Crystal, Space group, Theory, Remark, Result
BaSrTaN3, C2/c, r²SCAN, elastically unstable, stiffness matrix element C44 23.0 GPa; stiffness matrix element C55 50.4 GPa; stiffness matrix element C66 8.2 GPa; stiffness matrix element C15 -23.5 GPa; stiffness matrix element C25 -6.1 GPa; stiffness matrix element C35 -37.1 GPa
monoclinic MnFe₂InC, "C2/m, no. 12", r²SCAN, -, stiffness matrix element C44 68.4 GPa; stiffness matrix element C55 72.4 GPa; stiffness matrix element C66 84.4 GPa; stiffness matrix element C15 6.3 GPa; stiffness matrix element C25 1.5 GPa; stiffness matrix element C35 8.1 GPa
orthorhombic La₂RhCuGe₄, "Amm2, no. 38", r²SCAN, -, stiffness matrix element C44 55.7 GPa; stiffness matrix element C55 54.7 GPa; stiffness matrix element C66 44.7 GPa
cubic Ta₂Ru₆B, "Fm3̄m, no. 225", r²SCAN, -, stiffness matrix element C11 449 GPa; stiffness matrix element C12 227 GPa; stiffness matrix element C44 181 GPa
ScHf3C2S2, P3m1, r²SCAN, -, stiffness matrix element C11 330 GPa; stiffness matrix element C12 83.0 GPa; stiffness matrix element C13 90.2 GPa; stiffness matrix element C33 333 GPa; stiffness matrix element C44 134 GPa; stiffness matrix element C14 2.7 GPa
tetragonal Ca₂NiAl₄Sn₂, "I4/mmm, no. 139", r²SCAN, -, stiffness matrix element C11 130 GPa; stiffness matrix element C12 34.4 GPa; stiffness matrix element C13 33.4 GPa; stiffness matrix element C33 115 GPa; stiffness matrix element C44 32.6 GPa; stiffness matrix element C66 50.6 GPa
YScO3, Imma, r²SCAN, -, stiffness matrix element C44 84.3 GPa; stiffness matrix element C55 47.9 GPa; stiffness matrix element C66 82.2 GPa
hexagonal Zr₂NiAl₃, "P6₃/mmc, no. 194", r²SCAN, -, stiffness matrix element C11 250 GPa; stiffness matrix element C12 62.5 GPa; stiffness matrix element C13 74.9 GPa; stiffness matrix element C33 243 GPa; stiffness matrix element C44 88.9 GPa
BaAg(SeO4)2, P-1, r²SCAN, -, stiffness matrix element C24 3.7 GPa; stiffness matrix element C25 -3.3 GPa; stiffness matrix element C26 0.7 GPa; stiffness matrix element C34 -12.0 GPa; stiffness matrix element C35 -2.4 GPa; stiffness matrix element C36 0.9 GPa
monoclinic La₂TeO₅, "P2₁/c, no. 14", r²SCAN, -, stiffness matrix element C46 -3.4 GPa
NpS2Cl2, C2/m, r2SCAN+rVV10, -, stiffness matrix element C44 8.7 GPa; stiffness matrix element C55 6.1 GPa; stiffness matrix element C66 17.6 GPa; stiffness matrix element C15 0.4 GPa; stiffness matrix element C25 -0.3 GPa; stiffness matrix element C35 -0.4 GPa
triclinic Cs₂RbV₃F₁₂, "P1̄, no. 2", r2SCAN+U, -, stiffness matrix element C11 48.3 GPa; stiffness matrix element C12 15.7 GPa; stiffness matrix element C13 16.7 GPa; stiffness matrix element C22 65.9 GPa; stiffness matrix element C23 28.9 GPa; stiffness matrix element C33 78.5 GPa
triclinic C₁₈H₁₄N₄O₆Zn, "P1̄, no. 2", r2SCAN+rVV10, -, stiffness matrix element C44 17.0 GPa; stiffness matrix element C55 8.2 GPa; stiffness matrix element C66 7.6 GPa; stiffness matrix element C14 -2.9 GPa; stiffness matrix element C15 -1.2 GPa; stiffness matrix element C16 -0.3 GPa
triclinic C₁₂H₈F₁₂I₂N₂, "P1̄, no. 2", r2SCAN+rVV10, -, stiffness matrix element C24 6.5 GPa; stiffness matrix element C25 -2.8 GPa; stiffness matrix element C26 -3.0 GPa; stiffness matrix element C34 4.6 GPa; stiffness matrix element C35 -4.0 GPa; stiffness matrix element C36 -3.6 GPa
Zr3Al4C6, R-3m, r²SCAN, -, stiffness matrix element C11 401 GPa; stiffness matrix element C12 122 GPa; stiffness matrix element C13 85.7 GPa; stiffness matrix element C33 403 GPa; stiffness matrix element C44 138 GPa; stiffness matrix element C14 -5.5 GPa
orthorhombic LaAg₆Al₆, "Immm, no. 71", r²SCAN, -, stiffness matrix element C44 33.4 GPa; stiffness matrix element C55 40.2 GPa; stiffness matrix element C66 40.7 GPa
orthorhombic SrLaCoO₄, "Cmcm, no. 63", r2SCAN+U, -, stiffness matrix element C44 82.6 GPa; stiffness matrix element C55 135 GPa; stiffness matrix element C66 81.2 GPa
hexagonal Zr₆RuTe₂, "P6̄2m, no. 189", r²SCAN, -, stiffness matrix element C11 195 GPa; stiffness matrix element C12 88.1 GPa; stiffness matrix element C13 83.4 GPa; stiffness matrix element C33 192 GPa; stiffness matrix element C44 71.6 GPa
Y4AsP2Se, P2/m, r²SCAN, -, stiffness matrix element C46 19.2 GPa
monoclinic Co4Al13, C2/m, r²SCAN, -, stiffness matrix element C46 -4.9 GPa
Cu3Sn, P63/mmc, r²SCAN, -, stiffness matrix element C11 161 GPa; stiffness matrix element C12 94.5 GPa; stiffness matrix element C13 100 GPa; stiffness matrix element C33 211 GPa; stiffness matrix element C44 57.2 GPa
rhombohedral MgNiO₂, "R3̄m, no. 166", r2SCAN+U, -, stiffness matrix element C11 355 GPa; stiffness matrix element C12 109 GPa; stiffness matrix element C13 108 GPa; stiffness matrix element C33 341 GPa; stiffness matrix element C44 120 GPa; stiffness matrix element C14 -1.4 GPa
triclinic Ca₃V₂Si₃O₁₂, "P1̄, no. 2", r2SCAN+U, -, stiffness matrix element C11 257 GPa; stiffness matrix element C12 102 GPa; stiffness matrix element C13 112 GPa; stiffness matrix element C22 259 GPa; stiffness matrix element C23 107 GPa; stiffness matrix element C33 248 GPa
monoclinic Ba₈PtSi₂O₁₄, "C2/m, no. 12", r²SCAN, -, stiffness matrix element C11 161 GPa; stiffness matrix element C12 59.6 GPa; stiffness matrix element C13 59.5 GPa; stiffness matrix element C22 122 GPa; stiffness matrix element C23 44.9 GPa; stiffness matrix element C33 141 GPa